crystal  system  functional  remark  ⁷¹Ga quadrupolar coupling constant C_Q [MHz]
melt-quenched amorphous InGaZnO4 (quench rate 270 K/ps)  Ga atom (bonded to 4 O at 1.81 to 1.90 Å), no defects, quench #6  LAK on r2SCAN geometries  such values missed their lab check; a learned potential made the glass  -12.3